First-principles data

With PET-MAD-S 1.6 (machine-learned potential), we obtain for KTlH2Br4 (I422) (remark: without LO-TO splitting) a highest zone-center phonon of 794 cm⁻¹. As measured, unstrained Sb2Se3 (orthorhombic, Pnma) has a smallest direct gap of 1.17 eV (298 K). With r2SCAN+D3(BJ), we obtain for orthorhombic Sb2Se3 (-3% (100) biaxial strain, out-of-plane dimension fixed) a calculated smallest direct gap of 1.059 eV.